Calculated properties

Q: What does B3LYP-D4/C-PCM with 12 explicit outer waters give for aqueous [CaCl(OH)(H2O)4] (octahedral, singlet) (remark: a species may have a lower form)?
A: The mean bond length from Ca to Cl is 2.766 Å, the mean bond length from Ca to hydroxide is 2.293 Å, the mean bond length from Ca to water is 2.418 Å, the number of hydrogen bonds donated to the outer waters is 8 and the number of hydrogen bonds accepted from the outer waters is 6.